Computed values

ZrCuGa (No. 62), (100) surface plane, 6.5 Å thick by PBEsol → γ$_{surf}$ 2.21 J m-2
Fe6CoGe (P4/mmm), Ga substituting for Co, 1 in 4 by MACE-MPA-0 (machine-learned potential) → substitution energy -0.56 eV
Ca$_{3}$SeC$_{3}$ (No. 187), (11$\bar{2}$0) surface plane, 4.0 Å thick by LDA (remark: doubtful: it includes the strain energy of another functional's geometry) → γ$_{surf}$ 0.74 J m-2
La$_{3}$HfSb$_{5}$ (No. 193), Ca substituting for La, sublattice concentration 1/12 by HSE06 (remark: doubtful: the average over energy may be far from the value at the Fermi level itself, and can even change the other way) → density of electronic states g(E) within roughly 0.4 eV on either side of the Fermi level 0.274 states/eV per atom
Hf$_{10}$In$_{3}$Sb$_{3}$ (No. 189), neutral C interstitial, 32-atom simulation cell, with respect to the elemental phases by PBEsol → formation energy -2.66 eV
hexagonal C40 TiSi$_{2}$, (0001) surface plane, 10.9 Å thick by WC (remark: doubtful: it includes the strain energy of another functional's geometry) → γ$_{surf}$ 1.98 J m-2
IrPdPtAgO$_{6}$ (No. 146) by HSE06 (remark: doubtful) → theoretical E$_{g}$ 0.47 eV
Pt3Se4 (I41/amd) by PBEsol → unit cell dimension a 7.392 Å, unit-cell edge length c 10.49 Å
Sc$_{2}$GeTe$_{4}$ (No. 12) by HISS → theoretical largest E$_{g}$ near the Fermi energy 1.152 eV, theoretical energy of the lowest unoccupied state relative to the highest occupied state 1.152 eV
cubic Cs$_{2}$AgFeCl$_{6}$, (110) surface plane, 7.1 Å thick by PBEsol (remark: not the ground state) → valence band maximum below the vacuum level 5.85 eV
Ga$_{6}$Al$_{2}$P$_{2}$SiSb$_{5}$ (No. 1), closely spaced impurity pair by PET-OMat-S (machine-learned potential) → pair binding energy (negative = bound) 0.299 eV
Ta$_{10}$Ge$_{5}$Si (No. 22), W substituting for Ta (4-fold site), sublattice concentration 1/20 by r2SCAN+D3(BJ) → density of electronic states g(E) within roughly 0.4 eV on either side of the Fermi level 0.389 states/eV per atom
NbPtCu$_{4}$ (No. 216) by SevenNet-0 (machine-learned potential) → E$_{f}$ -0.14 eV per atom
Te2P2S (C2/m) by rVV10 → G$_{VRH}$ 23.70 GPa, aggregate Young's modulus Y (VRH) 59.34 GPa, isotropic Poisson ratio (VRH) 0.252
Ca$_{2}$Pd$_{6}$Sn (No. 164), (0001) surface plane, 17.9 Å thick by r2SCAN+D3(BJ)+SOC → density of electronic states g(E) within roughly 0.2 eV on either side of the Fermi level 0.304 states/eV per atom
Sn2Si3Ge2C (Pm) by HSE06 (remark: doubtful: it includes the strain energy of another functional's geometry) → mixing energy relative to Sn$_{2}$Ge$_{5}$C and Sn$_{2}$Si$_{5}$C in the Pm structure -18.95 meV/atom
DyTi$_{2}$Ga$_{4}$ (No. 139) by PBEsol+DMFT (remark: 4f levels left out) → theoretical E$_{g}$ 0.00 eV
Cs2SnCl4I2 (I4/mmm) by PBEsol → bulk modulus 11 GPa
Ga$_{3}$BN$_{2}$As$_{2}$ (No. 8), neutral Ga vacancy defect (site 2 of 3), 32-atom simulation cell, with respect to the elemental phases by PET-OMat-S (machine-learned potential) → formation energy 2.27 eV
Pd$_{3}$AuZn (No. 15), (001) surface plane, 9.0 Å thick by SG4 → density of electronic states g(E) within roughly 0.2 eV on either side of the Fermi level 0.575 states/eV per atom
AgBSe$_{2}$ (No. 2), two-dimensional structure, 2L by LDA → theoretical E$_{g}$ 1.37 eV
YAlCO (No. 186), (11$\bar{2}$0) surface plane, 3.4 Å thick by BEEF-vdW → EA 2.57 eV
La$_{2}$Zr$_{3}$Zn$_{2}$ (No. 160), (11$\bar{2}$0) surface plane, 7.6 Å thick by HSE06 → density of electronic states g(E) within roughly 0.2 eV on either side of the Fermi level 0.883 states/eV per atom
Mg$_{2}$Cd$_{2}$S$_{3}$Se (No. 156), I substituting for S (site 2 of 3), sublattice concentration 1/12 by HSE06 (remark: doubtful: it includes the strain energy of another functional's geometry) → substitution energy 2.43 eV
Pb$_{8}$Se$_{3}$Te$_{5}$ (No. 115), neutral Se vacancy defect (site 1 of 2), supercell size: 32 atoms by HSE06 → theoretical energy of the lowest unoccupied state relative to the highest occupied state 0.000 eV
GaSn7Si6Ge10 (P1), close pair by AM05 (remark: doubtful) → density of electronic states g(E) within roughly 0.4 eV on either side of the Fermi level 0.128 states/eV per atom
FeCo$_{2}$Ga (No. 225), Mn substituting for Fe, sublattice concentration 1/8 by r2SCAN → density of electronic states g(E) within roughly 0.4 eV on either side of the Fermi level 0.527 states/eV per atom, electron spin polarization in an energy window around E$_{F}$ -25.56 %, highest spin moment of any atom 3.251 μB
Ag$_{5}$F$_{6}$ (No. 12) by PBEsol → atomic volume 14.7 Å³ per atom
LiF$_{2}$H (No. 194), neutral Li vacancy defect, supercell size: 32 atoms by mBEEF → M$_{tot}$ per cell 1 μB, highest spin moment of any atom 0.122 μB
MgHfO$_{3}$ (No. 148), (10$\bar{1}$1) surface plane, 8.7 Å thick by HSE06 → valence band maximum below the vacuum level 7.37 eV
cubic SrTiO$_{3}$ (No. 221) by DSH → theoretical largest E$_{g}$ near the Fermi energy 4.148 eV, theoretical energy of the lowest unoccupied state relative to the highest occupied state 4.148 eV [expt.: band gap = 3.2 eV (298 K)]
Cd$_{3}$Hg$_{3}$S$_{4}$Se$_{2}$ (No. 156), neutral Se vacancy defect (next to 4 Hg), supercell size: 36 atoms by r2SCAN → theoretical energy of the lowest unoccupied state relative to the highest occupied state 0.837 eV